Simulation summary

MgHg3SSe2Te (#8) (-1.2% biaxial strain parallel to (100)) was studied in HSE06, where its calculated Eg (direct) equals 0.870 eV, its strain energy equals 2.307 meV per atom and its average in-plane normal stress (+ tensile, − compressive) equals -1.047 GPa.
Within r²SCAN, Pt3Zn (#139) is found to have an e-ph resistivity at room temperature (I ∥ ab) of 39.84 μΩ-cm, a c-axis electron-phonon resistivity at room temperature of 45.20 μΩ-cm, a λ of 0.720 and a mean free path le of conduction electrons at room temperature of 3.071 nm.